Within r2SCAN, an added Ni atom in a-Y2Si2O7 (charge state -1, ground-state site in each structural model, averaged over models) (remark: this method missed its lab check; a learned potential made the glass) is found to have a first-neighbour distance of the Ni atom of 1.96 Å.
Within r2SCAN, Ga-site Ni at a perfect 60° dislocation with Ga core in GaAs (No. 216) (Burgers vector 1/2⟨110⟩, line along ⟨110⟩, glide plane (111), core structure: glide set, with a 5/7 ring and a single period, one defect per 16.0 Å of line) is found to have a nearest-neighbor distance of Ni at the dislocation core, charge state -1 of 2.34 Å, a net atomic charge of Ni at the dislocation core from Löwdin population analysis, charge state -1 of 0.79 e, a Hirshfeld moment on the Ni atom at the dislocation core (q = -1) of 1.20 μ_B, a distance from the dislocation core center to the most stable site, q = -1 of 3.3 Å and a ΔV/V (Voronoi) of its most favorable site in the clean core (q = -1) of -1.1 %.
an extra Ni atom in phosphosilicate glass with one P to eight Si (charge +2, mean over cells' lowest sites) was studied in r2SCAN (remark: this method missed its lab check; the glass is a bond-switching model), where its first-neighbour distance of the Ni atom equals 1.88 Å.